PW91 run on ordered ScAl0.5Ga0.5O3 [No. 146] (remark: doubtful: it includes the strain energy of another functional's geometry) finished: excess enthalpy over a mechanical mixture of R3 Al3GaO6 and R3 Sc3GaO6 = 18.91 meV atom⁻¹